According to PBEsol ΔSCF on r2SCAN+rVV10 geometries, a surface O atom (bonded to Si; accepting an H bond from N, accepting an H bond from O; level with the adsorbate-free surface's top heavy atom) beside reacted HNEt2 (turned into C4H12N (with H from the slab, with no bond to the surface)) on α-quartz SiO2(0001) with a geminal silanol density of 9.7 nm⁻² (coverage 0.70 per nm²) (remark: its lab check passed, but had no case like this; other products may be lower) has an O 1s BE (vs. E_vac of the adsorbate-free surface, one-point calibration to experiment) of 536.20 eV and an O 1s binding energy shift relative to the substrate peak of -1.78 eV.
According to r2SCAN ΔSCF on r2SCAN+rVV10 geometries, an O atom (bonded to C, and to Hf of the surface) of intact adsorbed CF3COOH on bare m-HfO2(-111) surface (coverage 0.76 per nm²) (remark: its lab check passed, but had no case like this; at best metastable, as a reacted form is lower; a bond of the surface opens) has an O 1s BE (vs. E_vac of the adsorbate-free surface, one-point calibration to experiment) of 536.72 eV, an O 1s binding energy shift relative to the substrate peak of 1.24 eV, an initial-state contribution to the O 1s core-level shift relative to the substrate peak of 0.14 eV and a final-state contribution to the O 1s core-level shift relative to the substrate peak of 1.10 eV.
At the r2SCAN ΔSCF on r2SCAN+rVV10 geometries level, a surface O atom (bonded to Cu, and to C and Al of the adsorbate; 1.2 Å above the adsorbate-free surface's top heavy atom) beside reacted AlEt3 (split into C4H10Al (on Cu and O) and C2H5O (with O from the slab, with no bond to the surface)) on bare Cu2O(111) (coverage 0.81 per nm²) (remark: its lab check passed, but had no case like this; another termination may be more stable; the surface is metastable, as it has a lower form; other products may be lower) shows an O 1s BE (vs. E_vac of the adsorbate-free surface, one-point calibration to experiment) of 537.13 eV, an O 1s binding energy shift relative to the substrate peak of 1.39 eV, an initial-state contribution to the O 1s core-level shift relative to the substrate peak of -0.03 eV and a final-state contribution to the O 1s core-level shift relative to the substrate peak of 1.42 eV.
At the PBEsol ΔSCF on r2SCAN+rVV10 geometries level, a surface O atom (bonded to 2 Zr, and to Zr of the adsorbate; 0.1 Å above the adsorbate-free surface's top heavy atom) beside intact adsorbed Zr(NMe2)4 on bare m-ZrO2(-111) surface (coverage 0.75 per nm²) (remark: its lab check passed, but had no case like this; at best metastable, as a reacted form is lower) shows an O 1s BE (vs. E_vac of the adsorbate-free surface, one-point calibration to experiment) of 534.73 eV and an O 1s binding energy shift relative to the substrate peak of -0.61 eV.
At the PBEsol ΔSCF on r2SCAN+rVV10 geometries level, an O atom (in O2; bonded to O, and to Ga of the surface) of reacted O3 (split into O2 (on As and Ga) and O (on As and Ga)) on bare In0.5Ga0.5As(110) surface (coverage 0.69 per nm²) (remark: its lab check passed, but had no case like this; the alloy is an ordered stand-in; other products may be lower; less sure, as electrons probably drifted into a level that the hole pulls down) shows an O 1s BE (vs. E_vac of the adsorbate-free surface, one-point calibration to experiment) of 536.02 eV.
According to r2SCAN ΔSCF on r2SCAN+rVV10 geometries, a surface O atom (bonded to H and 2 Al, and to Al of the adsorbate; 0.1 Å above the adsorbate-free surface's top heavy atom) beside the adsorbed product of the step O-H* + O-AlEt2* → (O)2AlEt* + C2H6 (earlier: AlEt3 monomer binds at O-H and loses Et as C2H6) on hydroxylated α-Al2O3(0001), with 15.3 bridging OH per nm² (coverage 0.73 per nm²) (remark: its lab check passed, but had no case like this; the product may have lower forms) has an O 1s BE (vs. E_vac of the adsorbate-free surface, one-point calibration to experiment) of 537.21 eV, an O 1s binding energy shift relative to the substrate peak of 2.97 eV, an initial-state contribution to the O 1s core-level shift relative to the substrate peak of 2.20 eV and a final-state contribution to the O 1s core-level shift relative to the substrate peak of 0.77 eV.
According to HSE06 ΔSCF on r2SCAN+rVV10 geometries, a surface O atom (bonded to 2 Zn, and to W of the adsorbate; 0.3 Å above the adsorbate-free surface's top heavy atom) beside the adsorbed product of the step WF6 → WF5* + F* on bare wurtzite ZnO(10-10) (coverage 0.75 per nm²) (remark: its lab check passed, but had no case like this; the product may have lower forms; less sure, as electrons probably drifted into a level that the hole pulls down) has an O 1s BE (vs. E_vac of the adsorbate-free surface, one-point calibration to experiment) of 537.25 eV and an O 1s binding energy shift relative to the substrate peak of 1.88 eV.